First-principles data

| Crystal | Case | Functional | Remark | Binding energy (positive if bound) relative to a free Se atom (Fermi level at mid-gap of amorphous InGaZnO4) [eV] |
|---|---|---|---|---|
| an O vacancy with added Se near the interface of amorphous Al2O3 on amorphous InGaZnO4 | 0.2 Å into the amorphous InGaZnO4 from interface 1 | HISS | one site in one model; a lower structure may be missing; the passivant doesn't stay bonded at the defect; includes a wider rearrangement of the stack; its depth differs with its charge; not checked against measurements | 3.40 |